Simulation summary

rev-vdW-DF2 run on low-cristobalite SiO2(101) (single-silanol coverage: 4.9 nm⁻²), band of the antisymmetric Mo-Cl stretch of Cl bonded to Mo (one mode per cell) at the reacting site after the step O-MoCl4* + AlMe3 → O-MoMeCl3* + AlMe2Cl (earlier: MoCl5 binds at O-H and loses Cl as HCl), 1.6 nm² surface cell (remark: not checked against measurements; the product may have lower forms; less sure, as it couples to atoms that were held) finished: IIR per cell (E ⊥ surface) = 2.7 km/mol